DFT results

Compound	Space group	System	experiment	Method	Remark	Result
ordered LiTa0.5Nb0.5O3	No. 146	ε_biax = +1.2% in the (0001) plane	-	PET-OMAD-S (machine-learned potential)	-	average volume per atom 10.7 Å³ per atom
InMgNi2	No. 225	in the unit cell of MgAg2In	-	r²SCAN	-	electronic DOS in a window of about ±0.2 eV centered on the Fermi energy 0.593 states/eV per atom; ⟨v_F⟩ 4.580 10⁵ m/s; spin polarization near the Fermi level -41.31 %; largest single-site spin moment (m_max) 0.575 μ_B
CaHfLi2Sn4	P4/mmm	-	-	GGA-PBEsol	doubtful	electronic DOS in a window of about ±0.2 eV centered on the Fermi energy 0.391 states/eV per atom
Mn2S4Sn	No. 65	ε_biax = +1.2% in the (001) plane	-	GGA-PBEsol	-	first-shell S bond distance (max.) 2.583 Å; relative change in the (001) interplanar spacing -0.591 %
TeZn	-	-	band gap = 2.3 eV (300 K)	PBE0@PBE	-	theoretical lowest direct bandgap 2.902 eV
Hf2S6Zr	-	2D slab	-	GGA-PBEsol	doubtful	CBM effective mass 0.42 mₑ
Fe	No. 225	-	Fe (alpha, bcc, Im-3m): shear modulus = 80.26 GPa; Fe (bcc, Im-3m): Young's modulus = 200 GPa (298 K)	GGA-PBEsol	-	electronic DOS in a window of about ±0.2 eV centered on the Fermi energy 1.638 states/eV per atom; ⟨v_F⟩ 3.777 10⁵ m/s; spin polarization near the Fermi level -8.26 %; shear modulus (VRH average) 188.6 GPa; VRH Young's modulus 467.1 GPa; elastic stiffness c11 451.8 GPa
ordered Ga0.5Al0.5N	No. 156	ε_biax = -0.8% in the (10-10) plane	-	GGA-PBE	-	c 15.31 Å; theoretical density 4.667 g/cm³; avg. NN distance r_NN 1.917 Å; distance from aluminum to the closest atom in its first coordination shell 1.900 Å; first-shell Al bond distance (max.) 1.922 Å; relative change in the (10-10) interplanar spacing 0.484 %
Ge2NiPt3Si2	No. 6	-	-	DFT-LDA	doubtful: it includes the strain energy of another functional's geometry	formation energy per atom -0.57 eV per atom
CoKO4	No. 88	-	-	AM05	-	total magnetic moment per atom 0.33 μB per atom
Ge3Si3N8	R3	+2% biaxial strain in the (10-10) plane	-	GGA-PBEsol	-	c 5.871 Å; theoretical density 4.591 g/cm³; avg. NN distance r_NN 1.777 Å; distance from nitrogen to the closest atom in its first coordination shell 1.747 Å; first-shell N bond distance (max.) 1.882 Å; relative change in the (10-10) interplanar spacing -1.365 %
C49 Si2Zr	-	-	-	GGA-PBE	-	incompressibility 126 GPa